DFT results

| Formula | Symmetry | Case | Functional | Vacancy-induced change in total magnetic moment [μ_B] |
|---|---|---|---|---|
| tetragonal In5Pd5Ni10N3 | P4/mmm, No. 123 | neutral point defect Va_{N} | DFT-r2SCAN | 0.00 |
| 2H-tungsten diselenide | - | neutral point defect Va_{W} | r2SCAN+rVV10 | 0.00 |